- Hf4Fe (I4/m), (100) surface plane, t_film = 7.7 Å: PBEsol γ_surf 2.05 J m⁻²
- H2NiC2N4 (Pnnm), Bi dopant on a Ni site (BiNi), 1 of 4 replaced: PBEsol+SOC net spin magnetization integrated over the cell 5.002 μB, max. atomic spin moment m_s 1.384 μB, magnitude of the largest atomic orbital magnetic moment 0.137 μB